Formula & Symmetry & System & Method & Calculated band gap [eV] \\
\hline
monoclinic Au3 Cu1 Re1 & #15 & (100) plane strained biaxially by -2% & r²SCAN & 0.00 \\